Computed values

SrCaTe₄(100) surface (space group P4/nbm), 13.7 Å slab
functional: HSE
calculated E_g^dir: 1.751 eV

La₂OSe₂(100) surface (space group Cmc2₁), 6.2 Å slab
functional: r²SCAN
calculated E_g^dir: 2.177 eV

K₂PbSeTe(010) surface (space group P2₁/m), 11.3 Å slab
functional: HSEsol
calculated E_g^dir: 1.909 eV

GeO₂(100) surface (space group C2/m), 13.7 Å slab
functional: HSE
calculated E_g^dir: 4.348 eV
measured: bulk GeO2 (rutile, P42/mnm): band gap = 4.6 eV

SnN₂(001) surface (space group Pa3̄), 7.6 Å slab
functional: HSE
calculated E_g^dir: 1.542 eV

ZnO(010) surface (space group Pbca), 9.6 Å slab
functional: HSE
calculated E_g^dir: 2.904 eV
measured: bulk ZnO (wurtzite, P63mc): band gap = 3.37 eV

Ga₅N₂P₂As (space group Imm2)
functional: HSE
calculated E_g^dir: 1.262 eV

CsLiTiF6 (space group P312), (11-20) surface, 10.6 Å film
functional: HSE
calculated E_g^dir: 4.548 eV